Simulation summary

| Crystal | Symmetry | System | Method | Calculated bandgap [eV] | lab value |
|---|---|---|---|---|---|
| ordered In0.125Al0.875N | P3m1 | - | SCAN | 1.73 | - |
| YSc5WO12 | P1 | (001) biaxial strain, ε_∥ = +2%, ε_⊥ = 0 | DFT-r2SCAN | 3.61 | - |
| NiRhF6 | R-3 | (0001) biaxial strain, ε = -2.4% | DFT-HSE06 | 1.99 | - |
| Mg2AgInSe4 | I-42m | -0.75% biaxial strain in the (100) plane | EV93 | 1.81 | - |
| PbGe3Se2Te2 | Cm | - | PBEsol0 | 1.31 | - |
| ZrTaNb2N4 | Pmm2 | - | HSEsol+SOC | 0.00 | - |
| 2H-tungsten(IV) sulfide | - | ε = +2.25% along [11-20], all other strain components zero | DD-r²SCANH | 1.43 | unstrained WS2 (2H, P63/mmc): band gap 1.35 eV (bulk) |
| Ga5AlSb6 | P3m1 | - | r²SCAN-L | 0.34 | - |
| ordered Au2Te0.5Se0.5 | P4mm | - | M06-SX | 0.40 | - |
| Cu7Ag | Fm-3m | - | r²SCAN-L | 0.00 | - |
| Nb3Mo5 | P4mm | - | HSEsol+SOC | 0.00 | - |
| AuSbS3 | Cmc21 | - | HSE06+D3(BJ) | 0.85 | - |
| Nb2PtPd3 | Pmm2 | - | DFT (LDA) | 0.00 | - |
| GaAl2PAs2 | Imm2 | - | DFT-HSE06 | 2.15 | - |
| SrPtGa2 | R-3m | - | DFT-HSE06 | 0.00 | - |
| Pb6S5Se | C2/m | - | DFT-HSE06 | 0.73 | - |